Simulation summary

| crystal | case | functional | remark | result |
|---|---|---|---|---|
| amino-functionalized (001) facet of monoclinic-phase HfO2, carrying 3.8 NH2 bridges and 3.8 OH bridges per nm² | surface N atom (bonded to H and 2 Hf, and to Hf of the adsorbate; 0.1 Å below the adsorbate-free surface's top heavy atom) beside the adsorbed product of the step N-H* + HfCl4 → N-HfCl3* + HCl, surface coverage 0.95 nm⁻² | HSE06 ΔSCF on r2SCAN+rVV10 geometries | its lab check passed, but had no case like this; the surface is metastable, as it has a lower form; the product may have lower forms | N 1s XPS binding energy referred to the vacuum level of the surface before adsorption and calibrated to a single measured peak 400.98 eV |
| O(2×1)/Mo(110) with threefold-hollow adsorption at θ_O = 0.5 | N atom (bonded to O, and to 3 Mo of the surface) of intact adsorbed NO, surface coverage 0.89 nm⁻² | RPBE ΔSCF on r2SCAN+rVV10 geometries | a bond of the surface opens | Fermi-referenced N 1s XPS binding energy calibrated to a single measured peak 398.30 eV |
| Si(100)-(2×1) with every dimer capped by one NH2 and one H, the NH2 groups aligned on one side of the row | surface N atom (bonded to 2 H and Si, and to Mg of the adsorbate; level with the adsorbate-free surface's top heavy atom; one of 2 alike) beside intact adsorbed MgCp2, surface coverage 0.85 nm⁻² | HSE06 ΔSCF on r2SCAN+rVV10 geometries | its lab check passed, but had no case like this; partly dissociated, with a bond stretched by over 18% | N 1s XPS binding energy referred to the vacuum level of the surface before adsorption and calibrated to a single measured peak 402.68 eV |
| β-Si3N4(0001) slab terminated by 6.0 NH2 and 6.0 NH per square nanometer of surface | N atom (in H7HfIN3Si; bonded to 2 H and Hf; accepting an H bond from N; one of 2 alike) of the adsorbed product of the step Hf-N-H* + SiH2I2 → Hf-N-SiH2I* + HI (earlier: HfCl4 binds at N-H and loses Cl as HCl, then NH3 replaces the grafted group's Cl with NH2, releasing HCl (three times)), surface coverage 0.67 nm⁻² | PBEsol ΔSCF on r2SCAN+rVV10 geometries | its lab check passed, but had no case like this; the product may have lower forms | N 1s XPS binding energy referred to the vacuum level of the surface before adsorption and calibrated to a single measured peak 400.87 eV; ΔBE(N 1s) vs. the substrate peak 0.32 eV |
| bare RuAl (110) substrate | N atom (in C4H12N2Si; bonded to 2 C and Si, and to Al of the surface) of reacted SiH2(NMe2)2 (split into C4H12N2Si (on Al and Ru) and 2 × H (on Ru)), surface coverage 1.00 nm⁻² | PBEsol ΔSCF on r2SCAN+rVV10 geometries | its lab check passed, but had no case like this; other products may be lower | Fermi-referenced N 1s XPS binding energy calibrated to a single measured peak 398.77 eV |
| pristine iridium (111) substrate | N atom (bonded to 2 C and Sn; one of 2 alike) of intact adsorbed Sn(NMe2)4, surface coverage 0.98 nm⁻² | r2SCAN ΔSCF on r2SCAN+rVV10 geometries | its lab check passed, but had no case like this; partly dissociated, with a bond stretched by over 18%; at best metastable, as a reacted form is lower | Fermi-referenced N 1s XPS binding energy calibrated to a single measured peak 397.00 eV |
| (2×2)-O/Ru(0001) (0.25 ML, hcp hollow) | N atom (bonded to 3 C and Al) of intact adsorbed AlH3(NMe3), surface coverage 0.99 nm⁻² | r2SCAN ΔSCF on r2SCAN+rVV10 geometries | its lab check passed, but had no case like this; at best metastable, as a reacted form is lower; the hole is probably overscreened in this small cell | Fermi-referenced N 1s XPS binding energy calibrated to a single measured peak 400.18 eV |
| AlN(0001) with 75% NH2 and 25% NH3 on the top-layer Al sites | surface N atom (bonded to 3 H and Al; donating an H bond to F, donating 3 H bonds to N; level with the adsorbate-free surface's top heavy atom) beside reacted XeF2 (split into Xe (with no bond to the surface), F (with no bond to the surface) and F (on Al)), surface coverage 1.00 nm⁻² | r2SCAN ΔSCF on r2SCAN+rVV10 geometries | its lab check passed, but had no case like this; the slab has an unscreened polarization field; the slab's own field lowers the top's lines by roughly 0.55 eV against the substrate's; other products may be lower | N 1s XPS binding energy referred to the vacuum level of the surface before adsorption and calibrated to a single measured peak 402.60 eV; ΔBE(N 1s) vs. the substrate peak 1.90 eV; ΔBE_initial(N 1s) vs. substrate peak 0.74 eV |
| bare CoSi2(111), ending in a Si-Co-Si trilayer | N atom (bonded to 2 C and Ta; N-C 1.45 to 1.46 Å, N-Ta 1.98 Å) of intact adsorbed Ta(NMe2)5, coverage 0.91 per nm² | PBEsol ΔSCF on r2SCAN+rVV10 geometries | its lab check passed, but had no case like this; at best metastable, as a reacted form is lower; the hole is probably overscreened in this small cell; a charge-transfer final state, so the main line may lie higher | Fermi-referenced N 1s XPS binding energy calibrated to a single measured peak 399.29 eV |
| a-Al2O3 (7.2 OH/nm²) | N atom (bonded to 3 C; one of 2 alike) of intact adsorbed 1,3-dimethylimidazol-2-ylidene, surface coverage 0.90 nm⁻² | PBEsol ΔSCF on r2SCAN+rVV10 geometries | one small patch, and a learned potential made the glass; the surface is metastable, as it has a lower form | N 1s XPS binding energy referred to the vacuum level of the surface before adsorption and calibrated to a single measured peak 406.75 eV |
| bare TiN (100) substrate | surface N atom (bonded to 5 Ti, and to Si of the adsorbate; 0.3 Å above the adsorbate-free surface's top heavy atom) beside the adsorbed product of the step SiMe3Cl → SiMe3* + Cl*, surface coverage 0.86 nm⁻² | PBEsol ΔSCF on r2SCAN+rVV10 geometries | its lab check passed, but had no case like this; the product may have lower forms | Fermi-referenced N 1s XPS binding energy calibrated to a single measured peak 397.70 eV; ΔBE(N 1s) vs. the substrate peak 0.27 eV |
| (101) face of alpha-cristobalite SiO2 carrying 4.9 hydroxyls per square nanometre as single silanols | N atom (in C12H29HfN3; bonded to 2 C and Hf; N-C 1.38 to 1.46 Å, N-Hf 2.10 Å) of the adsorbed product of the step O-Hf(NEt2)3* + H → O-Hf(NEt2)2(NEtCHMe)* + H2 (earlier: Hf(NEt2)4 binds at O-H and loses NEt2 as HNEt2), surface coverage 0.61 nm⁻² | PBEsol ΔSCF on r2SCAN+rVV10 geometries | its lab check passed, but had no case like this; the product may have lower forms | N 1s XPS binding energy referred to the vacuum level of the surface before adsorption and calibrated to a single measured peak 403.56 eV |
| gaseous (di-sec-butylamino)silane (SiH3(NsBu2)) | N atom (bonded to 2 C and Si), isolated molecule | r2SCAN ΔSCF on r2SCAN+rVV10 geometries | - | vacuum-referenced N 1s core-level binding energy calibrated against one experimental peak 403.56 eV; N 1s core-level shift with respect to N bound to 3 H atoms in gaseous NH3 -1.96 eV; initial-state contribution to the N 1s core-level shift relative to N bonded to 3 H in gas-phase NH3 -0.01 eV; final-state term of ΔBE(N 1s) vs. gas-phase NH3 (reference N bonded to 3 H) -1.95 eV |
| gaseous tetrakis(diethylamido)titanium (Ti(NEt2)4) | N atom (bonded to 2 C and Ti; one of 4 alike), isolated molecule | r2SCAN ΔSCF on r2SCAN+rVV10 geometries | - | vacuum-referenced N 1s core-level binding energy calibrated against one experimental peak 402.43 eV; N 1s core-level shift with respect to N bound to 3 H atoms in gaseous NH3 -3.09 eV; initial-state contribution to the N 1s core-level shift relative to N bonded to 3 H in gas-phase NH3 -0.47 eV; final-state term of ΔBE(N 1s) vs. gas-phase NH3 (reference N bonded to 3 H) -2.62 eV |
| GaN(0001) with 75% OH and 25% H2O on the top-layer Ga sites | surface N atom (bonded to 4 Ga; 2.5 Å below the surface's top heavy atom; one of 12 alike) | r2SCAN ΔSCF on r2SCAN+rVV10 geometries | its lab check passed, but had no case like this; the slab has an unscreened polarization field; the surface is metastable, as it has a lower form | vacuum-referenced N 1s core-level binding energy calibrated against one experimental peak 402.23 eV; final-state relaxation term in BE(N 1s) − BE(substrate N 1s) 0.19 eV |
| gaseous N,N'-diisopropyl-N'',N''-dimethylguanidine (Hguan) | N atom (bonded to 3 C), molecule in isolation | r2SCAN ΔSCF on r2SCAN+rVV10 geometries | - | vacuum-referenced N 1s core-level binding energy calibrated against one experimental peak 404.71 eV; N 1s core-level shift with respect to N bound to 3 H atoms in gaseous NH3 -0.81 eV; initial-state contribution to the N 1s core-level shift relative to N bonded to 3 H in gas-phase NH3 0.89 eV; final-state term of ΔBE(N 1s) vs. gas-phase NH3 (reference N bonded to 3 H) -1.70 eV |
| clean (010) face of orthorhombic NiSi (Pnma, shortest axis b) | N atom (bonded to 2 Si and 2 Ni of the surface) of adsorbed atomic N, surface coverage 0.89 nm⁻² | PBEsol ΔSCF on r2SCAN+rVV10 geometries | its lab check passed, but had no case like this; the thin slab distorts; the surface is metastable, as it has a lower form | Fermi-referenced N 1s XPS binding energy calibrated to a single measured peak 396.88 eV |
| a-InGaZnO4 (6.9 OH/nm²) | N atom (bonded to 2 C and Zr, and to Ga of the surface) of intact adsorbed Zr(NMe2)4, surface coverage 0.86 nm⁻² | r2SCAN ΔSCF on r2SCAN+rVV10 geometries | its lab check passed, but had no case like this; one small patch, and a learned potential made the glass; the surface is metastable, as it has a lower form; at best metastable, as a reacted form is lower | N 1s XPS binding energy referred to the vacuum level of the surface before adsorption and calibrated to a single measured peak 403.38 eV |
| pristine aluminum (111) substrate | N atom (bonded to 2 H, and to 2 Al of the surface) of intact adsorbed NH2, surface coverage 0.91 nm⁻² | r2SCAN ΔSCF on r2SCAN+rVV10 geometries | its lab check passed, but had no case like this | Fermi-referenced N 1s XPS binding energy calibrated to a single measured peak 398.77 eV |
| amorphous HfO2 capacitor with TiN(001) electrodes | N atom (bonded to 5 Ti at 2.11 to 2.23 Å and 1 Hf at 2.13 Å; in the electrode's outer plane) in a stack | r2SCAN ΔSCF | atoms' shifts narrowly missed their lab check; one small model of the interface; the stack has a lower, rebuilt form | XPS binding energy of N 1s with respect to the Fermi level, calibrated to a single experimental line 397.32 eV; N 1s BE shift vs. the electrode-interior average 0.19 eV |